Relaxed structures from a DFT study of the etch step *Zn + *OH + HF(g) + HF(g) → *Zn-F + HF(g) + H2O(g) (HF turning OH into H2O, with a second HF as the proton's relay, with its F going to Zn) on amorphous InGaZnO4 with 6.9 OH per nm²

They can include metastable forms and reference structures, such as a clean host or a free molecule. Learned potentials proposed many of the starting structures, and made any amorphous part.

A slab (F2Ga12H16In12O55Zn12), relaxed in r2SCAN+rVV10 with the first 49 atoms held:
109
Lattice="10.829 0 0 0.3179 10.7511 0 0 0 27.5" pbc="T T F"
H 6.159 1.301 6.038
H 9.985 6.903 6
O 6.706 1.677 6.732
H 1.831 8.44 6.737
O 10.09 6.826 6.95
O 8.868 9.608 7.05
H 6.772 5.285 7.134
O 2.513 8.651 7.381
H 3.297 10.146 7.561
Zn 3.717 7.121 7.902
Zn 6.086 3.032 8.03
O 6.423 4.947 7.963
O 2.601 5.678 8.016
In 7.698 0.346 8.124
Zn 0.766 6.134 8.088
Ga 9.493 8.29 8.071
O 3.888 10.652 8.162
O 5.386 7.717 8.442
O 4.489 2.702 9.114
O 0.259 7.92 9.051
O 1.716 3.176 9.243
Zn 1.709 9.127 9.236
Ga 4.83 9.322 9.173
O 7.258 2.042 9.269
In 2.622 1.39 9.402
H 9.552 5.044 9.396
O 10.501 5.272 9.447
O 6.345 10.305 9.376
O 8.415 7.617 9.45
In 3.377 4.463 9.578
In 6.727 6.307 9.645
O 9.246 10.389 9.787
O 0.994 0.127 9.881
O 3.435 8.629 10.243
In 5.629 1.426 10.6
O 8.09 4.944 10.619
O 4.987 5.459 10.582
Ga 10.218 0.599 10.681
O 9.913 2.411 10.734
Zn 8.079 2.971 10.749
In 10.23 7.105 10.838
In 7.68 9.351 10.783
In 0.573 3.853 10.89
O 3.678 0.929 11.12
O 2.184 5.177 11.183
Zn 4.381 7.154 11.381
O 6.287 7.765 11.385
O 6.467 2.804 11.964
Zn 2.419 8.977 11.968
O 0.569 8.499 11.89
O 6.566 0.07 11.961
O 1.544 2.349 12.102
O 10.397 5.536 12.214
Zn 5.676 4.582 12.287
Ga 8.676 4.975 12.434
O 8.774 8.329 12.409
O 9.973 0.345 12.52
Ga 2.894 1.191 12.862
O 3.294 7.314 12.907
Ga 7.142 7.553 13.116
Ga 10.271 9.343 13.074
O 8.91 3.282 13.174
O 7.18 5.714 13.214
In 2.301 5.431 13.271
O 3.043 10.106 13.332
In 10.767 2.174 13.437
In 6.527 1.258 13.58
O 4.262 4.614 13.656
O 4.445 1.654 13.881
O 5.981 8.495 14.217
Zn 4.084 8.611 14.153
O 1.637 1.344 14.454
O 0.985 4.054 14.488
Ga 4.731 3.246 14.757
O 1.257 6.604 14.813
O 10.804 9.63 14.829
O 7.504 0.008 14.938
O 6.598 2.932 15.015
Ga 8.398 3.309 14.972
O 8.365 7.806 15.179
Zn 1.891 10.3 15.186
H 1.806 7.274 15.278
O 9.75 2.107 15.435
O 9.131 4.897 15.485
Ga 7.107 9.181 15.512
Ga 0.202 5.307 15.703
O 2.872 8.659 15.73
Zn 9.246 0.328 15.76
In 1.527 2.565 16.105
Zn 10.213 8.393 16.137
O 3.632 3.208 16.273
Ga 8.41 6.36 16.32
H 3.261 8.718 16.608
O 1.392 0.672 16.942
H 3.709 3.971 16.856
O 10.213 6.678 16.913
O 0.949 4.293 17.147
O 6.743 9.229 17.279
O 9.525 9.877 17.322
O 7.001 6.263 17.421
H 6.601 8.326 17.604
H 8.605 9.713 17.619
H 1.034 0.458 17.821
H 0.47 4.379 17.992
H 7.192 5.761 18.22
H 10.242 6.063 18.236
H 10.41 10.302 18.434
F 10.196 5.419 18.99
F 11.095 10.612 19.066

A slab (F2Ga12H16In12O55Zn12), relaxed in r2SCAN+rVV10 with the first 49 atoms held:
109
Lattice="10.829 0 0 0.3179 10.7511 0 0 0 27.5" pbc="T T F"
H 6.159 1.301 6.038
H 9.985 6.903 6
O 6.706 1.677 6.732
H 1.831 8.44 6.737
O 10.09 6.826 6.95
O 8.868 9.608 7.05
H 6.772 5.285 7.134
O 2.513 8.651 7.381
H 3.297 10.146 7.561
Zn 3.717 7.121 7.902
Zn 6.086 3.032 8.03
O 6.423 4.947 7.963
O 2.601 5.678 8.016
In 7.698 0.346 8.124
Zn 0.766 6.134 8.088
Ga 9.493 8.29 8.071
O 3.888 10.652 8.162
O 5.386 7.717 8.442
O 4.489 2.702 9.114
O 0.259 7.92 9.051
O 1.716 3.176 9.243
Zn 1.709 9.127 9.236
Ga 4.83 9.322 9.173
O 7.258 2.042 9.269
In 2.622 1.39 9.402
H 9.552 5.044 9.396
O 10.501 5.272 9.447
O 6.345 10.305 9.376
O 8.415 7.617 9.45
In 3.377 4.463 9.578
In 6.727 6.307 9.645
O 9.246 10.389 9.787
O 0.994 0.127 9.881
O 3.435 8.629 10.243
In 5.629 1.426 10.6
O 8.09 4.944 10.619
O 4.987 5.459 10.582
Ga 10.218 0.599 10.681
O 9.913 2.411 10.734
Zn 8.079 2.971 10.749
In 10.23 7.105 10.838
In 7.68 9.351 10.783
In 0.573 3.853 10.89
O 3.678 0.929 11.12
O 2.184 5.177 11.183
Zn 4.381 7.154 11.381
O 6.287 7.765 11.385
O 6.467 2.804 11.964
Zn 2.419 8.977 11.968
O 0.57 8.501 11.886
O 6.568 0.07 11.963
O 1.547 2.355 12.106
O 10.395 5.536 12.213
Zn 5.672 4.581 12.288
Ga 8.677 4.967 12.441
O 8.773 8.328 12.415
O 9.974 0.352 12.523
Ga 2.9 1.196 12.865
O 3.29 7.31 12.903
Ga 7.14 7.54 13.106
Ga 10.272 9.349 13.06
O 8.906 3.281 13.191
O 7.177 5.709 13.208
In 2.292 5.42 13.282
O 3.052 10.103 13.333
In 10.773 2.195 13.445
In 6.537 1.271 13.574
O 4.259 4.605 13.655
O 4.451 1.654 13.881
Zn 4.094 8.596 14.14
O 5.991 8.482 14.22
O 1.642 1.345 14.454
O 0.974 4.059 14.508
Ga 4.743 3.247 14.764
O 1.296 6.585 14.845
O 10.82 9.63 14.819
O 7.496 0.012 14.944
O 6.605 2.915 15.017
Ga 8.405 3.31 15.003
O 8.397 7.825 15.234
Zn 1.921 10.299 15.174
H 1.86 7.253 15.293
O 9.76 2.087 15.429
O 9.124 4.886 15.526
Ga 7.135 9.16 15.492
Zn 9.262 0.301 15.69
O 2.893 8.652 15.725
Ga 0.2 5.308 15.769
In 1.537 2.56 16.11
Zn 10.3 8.306 16.052
O 3.652 3.184 16.28
Ga 8.438 6.351 16.41
H 3.261 8.68 16.613
H 3.776 3.902 16.911
O 10.242 6.665 16.913
O 1.511 0.645 16.953
O 0.955 4.25 17.194
O 6.778 9.151 17.284
O 9.567 9.873 17.32
O 6.956 6.108 17.363
H 8.657 9.665 17.619
H 6.248 9.892 17.594
H 6.63 6.968 17.659
H 1.071 0.453 17.795
H 0.354 4.036 17.924
H 10.19 10.391 18.217
F 10.207 2.582 18.685
H 10.303 1.632 18.866
F 10.502 0.196 18.975

A slab (F2Ga12H16In12O55Zn12), relaxed in r2SCAN+rVV10 with the first 49 atoms held:
109
Lattice="10.829 0 0 0.3179 10.7511 0 0 0 27.5" pbc="T T F"
H 6.159 1.301 6.038
H 9.985 6.903 6
O 6.706 1.677 6.732
H 1.831 8.44 6.737
O 10.09 6.826 6.95
O 8.868 9.608 7.05
H 6.772 5.285 7.134
O 2.513 8.651 7.381
H 3.297 10.146 7.561
Zn 3.717 7.121 7.902
Zn 6.086 3.032 8.03
O 6.423 4.947 7.963
O 2.601 5.678 8.016
In 7.698 0.346 8.124
Zn 0.766 6.134 8.088
Ga 9.493 8.29 8.071
O 3.888 10.652 8.162
O 5.386 7.717 8.442
O 4.489 2.702 9.114
O 0.259 7.92 9.051
O 1.716 3.176 9.243
Zn 1.709 9.127 9.236
Ga 4.83 9.322 9.173
O 7.258 2.042 9.269
In 2.622 1.39 9.402
H 9.552 5.044 9.396
O 10.501 5.272 9.447
O 6.345 10.305 9.376
O 8.415 7.617 9.45
In 3.377 4.463 9.578
In 6.727 6.307 9.645
O 9.246 10.389 9.787
O 0.994 0.127 9.881
O 3.435 8.629 10.243
In 5.629 1.426 10.6
O 8.09 4.944 10.619
O 4.987 5.459 10.582
Ga 10.218 0.599 10.681
O 9.913 2.411 10.734
Zn 8.079 2.971 10.749
In 10.23 7.105 10.838
In 7.68 9.351 10.783
In 0.573 3.853 10.89
O 3.678 0.929 11.12
O 2.184 5.177 11.183
Zn 4.381 7.154 11.381
O 6.287 7.765 11.385
O 6.467 2.804 11.964
Zn 2.419 8.977 11.968
O 0.568 8.507 11.88
O 6.572 0.071 11.965
O 1.545 2.359 12.114
O 10.395 5.533 12.212
Zn 5.67 4.58 12.288
Ga 8.673 4.972 12.438
O 8.771 8.327 12.41
O 9.966 0.354 12.518
Ga 2.898 1.19 12.863
O 3.296 7.314 12.906
Ga 7.136 7.547 13.119
Ga 10.263 9.35 13.054
O 8.905 3.279 13.18
O 7.172 5.711 13.206
In 2.292 5.434 13.273
O 3.053 10.104 13.329
In 10.761 2.182 13.441
In 6.535 1.26 13.582
O 4.25 4.604 13.656
O 4.446 1.649 13.884
O 5.982 8.507 14.22
Zn 4.08 8.596 14.172
O 1.634 1.342 14.454
O 0.979 4.062 14.523
Ga 4.736 3.244 14.759
O 1.233 6.617 14.773
O 10.795 9.638 14.808
O 7.506 0.022 14.972
O 6.596 2.917 15.014
Ga 8.393 3.313 14.984
H 1.797 7.308 15.201
O 8.372 7.811 15.199
Zn 1.897 10.298 15.168
O 9.746 2.102 15.44
O 9.115 4.893 15.494
Ga 7.133 9.167 15.5
Zn 9.281 0.307 15.74
Ga 0.182 5.339 15.729
O 2.808 8.64 15.68
Zn 10.284 8.296 16.021
In 1.531 2.585 16.087
O 3.647 3.179 16.287
Ga 8.415 6.349 16.383
H 2.951 8.549 16.636
O 1.325 0.694 16.928
H 3.748 3.933 16.88
O 10.218 6.662 16.901
O 0.969 4.306 17.165
O 6.819 9.099 17.297
O 9.604 9.831 17.324
O 6.967 6.052 17.37
H 6.188 9.743 17.632
H 6.61 6.904 17.655
H 8.709 9.636 17.666
H 1.099 0.432 17.831
H 0.544 4.386 18.024
H 10.465 9.895 18.216
F 2.332 8.42 18.37
H 1.593 8.983 18.633
F 0.485 9.936 18.923

A slab (FGa12H13In12O54Zn12), relaxed in r2SCAN+rVV10 with the first 49 atoms held:
104
Lattice="10.829 0 0 0.3179 10.7511 0 0 0 27.5" pbc="T T F"
H 6.159 1.301 6.038
H 9.985 6.903 6
O 6.706 1.677 6.732
H 1.831 8.44 6.737
O 10.09 6.826 6.95
O 8.868 9.608 7.05
H 6.772 5.285 7.134
O 2.513 8.651 7.381
H 3.297 10.146 7.561
Zn 3.717 7.121 7.902
Zn 6.086 3.032 8.03
O 6.423 4.947 7.963
O 2.601 5.678 8.016
In 7.698 0.346 8.124
Zn 0.766 6.134 8.088
Ga 9.493 8.29 8.071
O 3.888 10.652 8.162
O 5.386 7.717 8.442
O 4.489 2.702 9.114
O 0.259 7.92 9.051
O 1.716 3.176 9.243
Zn 1.709 9.127 9.236
Ga 4.83 9.322 9.173
O 7.258 2.042 9.269
In 2.622 1.39 9.402
H 9.552 5.044 9.396
O 10.501 5.272 9.447
O 6.345 10.305 9.376
O 8.415 7.617 9.45
In 3.377 4.463 9.578
In 6.727 6.307 9.645
O 9.246 10.389 9.787
O 0.994 0.127 9.881
O 3.435 8.629 10.243
In 5.629 1.426 10.6
O 8.09 4.944 10.619
O 4.987 5.459 10.582
Ga 10.218 0.599 10.681
O 9.913 2.411 10.734
Zn 8.079 2.971 10.749
In 10.23 7.105 10.838
In 7.68 9.351 10.783
In 0.573 3.853 10.89
O 3.678 0.929 11.12
O 2.184 5.177 11.183
Zn 4.381 7.154 11.381
O 6.287 7.765 11.385
O 6.467 2.804 11.964
Zn 2.419 8.977 11.968
O 0.569 8.504 11.875
O 6.589 0.08 11.967
O 1.539 2.361 12.122
O 10.4 5.538 12.215
Zn 5.675 4.578 12.289
Ga 8.677 4.978 12.436
O 8.774 8.32 12.423
O 9.965 0.348 12.522
Ga 2.89 1.194 12.862
O 3.29 7.319 12.902
Ga 7.129 7.549 13.098
Ga 10.276 9.34 13.061
O 8.908 3.295 13.19
O 7.182 5.717 13.211
In 2.296 5.437 13.279
O 3.032 10.114 13.326
In 10.754 2.184 13.446
In 6.518 1.248 13.6
O 4.254 4.612 13.654
O 4.436 1.657 13.881
Zn 4.09 8.615 14.148
O 5.987 8.51 14.162
O 1.63 1.343 14.466
O 0.958 4.074 14.528
Ga 4.73 3.25 14.759
O 1.306 6.602 14.839
O 10.809 9.624 14.81
O 6.591 2.929 15.007
Ga 8.388 3.339 14.992
O 7.423 0.022 15.051
Zn 1.894 10.298 15.184
H 1.855 7.271 15.301
O 8.347 7.884 15.342
O 9.732 2.104 15.44
O 9.105 4.913 15.537
Ga 7.017 9.167 15.554
Zn 9.234 0.302 15.675
Ga 0.179 5.356 15.748
O 2.917 8.701 15.741
In 1.508 2.586 16.091
Zn 10.245 8.369 16.126
O 3.621 3.196 16.273
Ga 8.419 6.376 16.445
H 3.423 8.795 16.558
H 3.732 3.938 16.878
O 10.238 6.681 16.926
O 1.386 0.698 17.001
O 5.989 8.989 17.038
O 0.945 4.296 17.187
F 9.721 9.935 17.256
O 6.973 6.087 17.443
H 6.497 6.925 17.54
H 0.742 0.489 17.685
H 6.189 9.638 17.718
H 0.471 4.34 18.022

A slab (FGa12H13In12O54Zn12), relaxed in r2SCAN+rVV10 with the first 49 atoms held:
104
Lattice="10.829 0 0 0.3179 10.7511 0 0 0 27.5" pbc="T T F"
H 6.159 1.301 6.038
H 9.985 6.903 6
O 6.706 1.677 6.732
H 1.831 8.44 6.737
O 10.09 6.826 6.95
O 8.868 9.608 7.05
H 6.772 5.285 7.134
O 2.513 8.651 7.381
H 3.297 10.146 7.561
Zn 3.717 7.121 7.902
Zn 6.086 3.032 8.03
O 6.423 4.947 7.963
O 2.601 5.678 8.016
In 7.698 0.346 8.124
Zn 0.766 6.134 8.088
Ga 9.493 8.29 8.071
O 3.888 10.652 8.162
O 5.386 7.717 8.442
O 4.489 2.702 9.114
O 0.259 7.92 9.051
O 1.716 3.176 9.243
Zn 1.709 9.127 9.236
Ga 4.83 9.322 9.173
O 7.258 2.042 9.269
In 2.622 1.39 9.402
H 9.552 5.044 9.396
O 10.501 5.272 9.447
O 6.345 10.305 9.376
O 8.415 7.617 9.45
In 3.377 4.463 9.578
In 6.727 6.307 9.645
O 9.246 10.389 9.787
O 0.994 0.127 9.881
O 3.435 8.629 10.243
In 5.629 1.426 10.6
O 8.09 4.944 10.619
O 4.987 5.459 10.582
Ga 10.218 0.599 10.681
O 9.913 2.411 10.734
Zn 8.079 2.971 10.749
In 10.23 7.105 10.838
In 7.68 9.351 10.783
In 0.573 3.853 10.89
O 3.678 0.929 11.12
O 2.184 5.177 11.183
Zn 4.381 7.154 11.381
O 6.287 7.765 11.385
O 6.467 2.804 11.964
Zn 2.419 8.977 11.968
O 0.571 8.501 11.883
O 6.57 0.071 11.964
O 1.543 2.36 12.104
O 10.397 5.534 12.212
Zn 5.679 4.582 12.289
Ga 8.676 4.976 12.439
O 8.776 8.325 12.413
O 9.975 0.341 12.521
Ga 2.9 1.207 12.859
O 3.298 7.319 12.906
Ga 7.144 7.555 13.118
Ga 10.274 9.334 13.076
O 8.9 3.281 13.178
O 7.178 5.719 13.208
In 2.308 5.423 13.274
O 3.038 10.114 13.337
In 10.755 2.181 13.429
In 6.539 1.26 13.583
O 4.26 4.6 13.653
O 4.45 1.648 13.882
Zn 4.119 8.64 14.092
O 5.997 8.518 14.208
O 1.646 1.36 14.439
O 0.965 4.068 14.514
Ga 4.735 3.24 14.763
O 1.323 6.585 14.818
O 10.824 9.607 14.819
O 7.483 0.026 14.983
O 6.598 2.924 15.014
Ga 8.397 3.325 14.985
Zn 1.863 10.306 15.135
H 1.839 7.294 15.244
O 8.378 7.847 15.246
O 9.756 2.107 15.432
O 9.118 4.905 15.493
Ga 7.112 9.175 15.538
Ga 0.189 5.351 15.729
F 2.904 8.697 15.679
Zn 9.246 0.319 15.755
In 1.495 2.572 16.081
Zn 10.242 8.396 16.195
O 3.615 3.181 16.269
Ga 8.432 6.366 16.39
O 1.384 0.653 16.942
H 3.716 3.928 16.871
O 10.243 6.664 16.901
O 0.942 4.282 17.174
O 6.607 9.045 17.272
O 9.778 9.956 17.325
O 7.003 6.074 17.407
H 5.88 9.617 17.531
H 0.738 0.405 17.613
H 6.603 6.934 17.606
H 8.981 9.831 17.854
H 0.462 4.33 18.006
